First-principles data

- amorphous silicon yttrium oxynitride (Si0.61Y0.39O0.604N0.801): r2SCAN+rVV10 (remark: a learned potential made the glass) density 3.958 g/cm³, Young's modulus 140 GPa, mean coordination of the cations 4.93, mean bond length 2.050 Å, formation energy -2.22 eV/atom
- a-Se0.64Sb0.17Te0.1Ge0.09: r2SCAN+rVV10 (remark: a learned potential made the glass) density 4.863 g/cm³, Young's modulus 18.6 GPa, mean coordination 2.44, mean bond length 2.538 Å, formation energy -0.106 eV/atom